First-principles data

* GaIn₅TeSe₅ in Cm, #8, 2D slab, 1-layer: LDA hole conductivity effective mass (directional harmonic mean) 2.858 m0
* Hg₂SnCs₂Te₄ in C2/m, #12: r2SCAN hole conductivity effective mass (directional harmonic mean) 0.817 m0
* ThOHCl in R-3m, sheet, 2 layers: rVV10 hole conductivity effective mass (directional harmonic mean) 3.250 m0
* InNa₄Br₅ in I4/m, #87: LDA hole conductivity effective mass (directional harmonic mean) 0.530 m0
* SnGeSe4 in P-42c: r2SCAN hole conductivity effective mass (directional harmonic mean) 0.431 m0
* ScOI in C2/m, sheet, 2 layers: LDA hole conductivity effective mass (directional harmonic mean) 0.468 m0
* AlIn3O4 in Amm2: rSCAN (remark: doubtful) hole conductivity effective mass (directional harmonic mean) 0.696 m0
* Pb3CdSSe3 in Imm2, sheet, 1 layer: optB88-vdW hole conductivity effective mass (directional harmonic mean) 0.383 m0
* TeP₂O₆F₂ in P3̄, #147: r2SCAN+D3(BJ) hole conductivity effective mass (directional harmonic mean) 2.870 m0
* Li2PbGeCl6 in R3: r2SCAN hole conductivity effective mass (directional harmonic mean) 4.684 m0, isotropic shear modulus μ (Hill approximation) 7.13 GPa, isotropic Young's modulus in the Voigt–Reuss–Hill (VRH) scheme 18.46 GPa, elastic tensor component C11 29.05 GPa, elastic tensor component C12 15.09 GPa, elastic tensor component C13 7.04 GPa
* LiCs₂Sb in Cmcm, #63: PBEsol (remark: doubtful) hole conductivity effective mass (directional harmonic mean) 1.931 m0
* Ga₄InSb₅ in Imm2, #44: r2SCAN+D4 (remark: doubtful: the gap is so narrow that the bands may be inverted) hole conductivity effective mass (directional harmonic mean) 0.044 m0
* Ba₄SiGe₃N₈ in P4̄, #81: PBEsol+D3(BJ) hole conductivity effective mass (directional harmonic mean) 1.382 m0
* SnZrSe₄ in Cmc2₁, #36, 2D slab, 1-layer: LDA hole conductivity effective mass (directional harmonic mean) 0.469 m0
* Zr2FePtSbAs in Cc: r2SCAN (remark: doubtful) hole conductivity effective mass (directional harmonic mean) 1.134 m0
* AuAg₂RbSe₂ in C2/m, #12: SG4 hole conductivity effective mass (directional harmonic mean) 0.473 m0, isotropic shear modulus μ (Hill approximation) 7.75 GPa, isotropic Young's modulus in the Voigt–Reuss–Hill (VRH) scheme 19.06 GPa, maximum zone-centre vibrational frequency of the computational cell 263.0 cm⁻¹, energy of mixing ΔE_mix (reference states: RbAg₃Se₂ and RbAu₃Se₂, both in space group P3̄m1) -12.49 meV/atom, VRH Poisson's ratio 0.229
* Mo₄S₅Se₂Te in Pm, #6: r2SCAN+D3(BJ)-ATM+SOC hole conductivity effective mass (directional harmonic mean) 0.911 m0
* Mg₂CdO₃ in Cmc2₁, #36: SCAN+rVV10 (remark: doubtful) hole conductivity effective mass (directional harmonic mean) 1.274 m0
* Cd₂BeSeTe₂ in I4̄m2, #119: r2SCAN hole conductivity effective mass (directional harmonic mean) 0.273 m0
* Ge₂SeO₃ in P2₁, #4: PBEsol (remark: doubtful) hole conductivity effective mass (directional harmonic mean) 3.869 m0
* RhAsTe in Pca2₁, #29: r2SCAN hole conductivity effective mass (directional harmonic mean) 0.287 m0
* Al₂GaAs₃ in Cm, #8: r2SCAN-L hole conductivity effective mass (directional harmonic mean) 0.223 m0
* AlLuH₆ in Fm3̄m, #225: r2SCAN (remark: doubtful) hole conductivity effective mass (directional harmonic mean) 0.666 m0
* Li6TaNbO8 in P-1: PBEsol hole conductivity effective mass (directional harmonic mean) 1.262 m0